Simulation summary

PBEsol on HSE06 geometries predicts that the point defect Ga<sub>Al</sub> in corundum (Al<sub>2</sub>O<sub>3</sub>) (charge +1, spin 1/2, about C1 symmetry, nucleus: Al with 6 O at 1.85 to 1.97 Å, 3.33 Å from the atom with the most spin) (remark: the isotropic part lacks core polarization) has a ²⁷Al isotropic hyperfine coupling constant of -7.22 MHz and a ²⁷Al anisotropic hyperfine constant b (A∥ = a + 2b) of 0.64 MHz.